DFT results

formula	symmetry	system	theory	remark	result
Ta4InC2As	P-6m2	P substituting for As, 1 in 4	GGA-PBEsol	-	substitution energy -0.73 eV
cubic HfCoNiGa	F$\bar{4}$3m, cubic	-	r2SCAN meta-GGA	-	calculated band gap 0.00 eV
orthorhombic TiCu$_2$Ni$_3$	Imm2, orthorhombic	-	HSE06 hybrid DFT	-	volume 11.9 Å³/atom
(11$\bar{2}$0) rhombohedral Ba$_2$Pd$_6$AlSb surface	R$\bar{3}$m, rhombohedral	13.7 Å thick film	vdW-DF3-opt2	doubtful: it includes the strain energy of another functional's geometry	surface energy 0.93 J/m2
(10$\bar{1}$0) hexagonal Y$_3$Ir$_2$NiAl$_3$ surface	P$\bar{6}$2m, hexagonal	12.0 Å thick film	r2SCAN meta-GGA	-	work function 3.04 eV
Na3Ba3SbBi2	P31m	Rb substituting for Ba, 1 in 9	HSE06 hybrid DFT	-	substitution energy 2.12 eV
MoCrC	P3m1	(11-20) surface, 5.9 Å film	GGA-PBEsol	-	surface energy 3.46 J/m2
(100) orthorhombic BaSrCdAs$_2$ surface	Cmc2$_1$, orthorhombic	9.0 Å thick film	r2SCAN+D3(BJ)-ATM	-	electron affinity 2.79 eV